The reaction C3H9OSi* + H* → C3H10OSi at a full inhibitor layer of (diethylamino)trimethylsilane (bound by SiMe3(NEt2) + H* → SiC3H9* + C4H11N; 2.8 per nm²) on amorphous SiO2 surface with an OH density of 4.1 nm⁻² (surface cell area 1.45 nm²) was studied in transition-state theory on rev-vdW-DF2//r2SCAN+rVV10 (remark: r2SCAN+rVV10 missed its lab check on layers' densities and losses; a lower path may exist; an unconfirmed saddle; one patch of a glass that a learned potential made; the slab has a lower form; with estimated vibrations), where its Arrhenius activation energy of the forward reaction (250 °C) equals 1.44 eV, its log10 of the rate constant of the forward reaction in s⁻¹ (250 °C) equals -0.4 and its log10 of the reverse rate constant in s⁻¹ (250 °C) equals 10.8.

Within transition-state theory on optB88-vdW//r2SCAN+rVV10, the reaction C2H5S2* → C2H4S + S* + H* at a full inhibitor layer of 1,2-ethanedithiol (bound by ethanedithiol + NH2* → C2H5S2* + NH3; 3.4 per nm²) on amorphous Si3N4 with 4.3 NH2 and 4.3 NH per nm² (1.16 nm² cell) (remark: r2SCAN+rVV10 missed its lab check on layers' densities and losses; its edge-sharing tetrahedra may be unusually reactive; one patch of a glass that a learned potential made; other bonds change too; the reference surface relaxed to a lower form; the slab has a lower form) is found to have a Arrhenius activation energy of the forward reaction (250 °C) of 2.07 eV, a log10 of the rate constant of the forward reaction in s⁻¹ (250 °C) of -7.6, a log10 of the reverse rate constant in s⁻¹ (250 °C) of -1.4, a Arrhenius activation energy of desorption of the gaseous product (250 °C) of 0.58 eV and a log10 of the rate constant of desorption of the gaseous product in s⁻¹ (250 °C) of 10.0.